Crystal & Symmetry & Case & Method & Remark & Result \\
\hline
CrRh2Sn & P4/mmm & V substituting for Cr, 1 in 8 & r2SCAN & - & mean density of states in a window of roughly ±0.4 eV centred on E$_F$ 0.603 states/eV per atom; spin polarization near the Fermi level 57.16 %; net spin magnetisation per cell 28.4 μ_B; highest spin moment of any atom 3.595 μ_B \\
AgHgF6 & P-1 & neutral F vacancy (site 3 of 3), 32-atom cell & LDA & - & mean density of states in a window of roughly ±0.4 eV centred on E$_F$ 0.264 states/eV per atom \\
Au$_4$Co$_3$Sc$_2$ & Fmmm, #69 & - & BEEF-vdW & - & mean density of states in a window of roughly ±0.4 eV centred on E$_F$ 0.725 states/eV per atom; spin polarization near the Fermi level -35.88 %; highest spin moment of any atom 1.485 μ_B \\
In$_3$Pt$_2$RhLa$_3$ & P31m, #157 & - & AM05 & - & mean density of states in a window of roughly ±0.4 eV centred on E$_F$ 0.717 states/eV per atom \\
InPtU & P$\bar{6}$2m, #189 & - & optB88-vdW & - & mean density of states in a window of roughly ±0.4 eV centred on E$_F$ 1.940 states/eV per atom; spin polarization near the Fermi level 71.71 %; highest spin moment of any atom 2.070 μ_B \\
Ba2InTe4 & P21/m & - & HSE06 & - & mean density of states in a window of roughly ±0.4 eV centred on E$_F$ 0.063 states/eV per atom \\
MoTi$_4$C$_5$ & R$\bar{3}$m, #166 & tungsten incorporated on the titanium sublattice (site 1 of 2), site fraction 1/16 & r²SCAN+SOC & - & mean density of states in a window of roughly ±0.4 eV centred on E$_F$ 0.280 states/eV per atom \\
PtY$_8$Ge$_3$Te$_4$ & R$\bar{3}$m, #166 & - & PBEsol & - & mean density of states in a window of roughly ±0.4 eV centred on E$_F$ 0.419 states/eV per atom \\
In$_2$PdIrMg$_4$ & P$\bar{6}$m2, #187 & neutral magnesium vacancy defect (next to 3 In, 1 Ir, 4 Mg and 3 Pd), simulation box of 32 atoms & r²SCAN+SOC & - & mean density of states in a window of roughly ±0.4 eV centred on E$_F$ 0.422 states/eV per atom \\
InNb$_2$Hf$_2$ & I4/mmm, #139 & silver incorporated on the indium sublattice, site fraction 1/5 & PBEsol & - & mean density of states in a window of roughly ±0.4 eV centred on E$_F$ 0.898 states/eV per atom \\
MoSi2-type PdTi$_2$ & - & vanadium incorporated on the titanium sublattice, 10% V-doped & r2SCAN & doubtful: the average over energy may be far from the value at the Fermi level itself, and can even change the other way & mean density of states in a window of roughly ±0.4 eV centred on E$_F$ 0.788 states/eV per atom \\
Zn$_2$BaSb$_2$ & I4/mmm, #139 & tellurium incorporated on the antimony sublattice, site fraction 1/10 & r2SCAN & - & mean density of states in a window of roughly ±0.4 eV centred on E$_F$ 0.144 states/eV per atom \\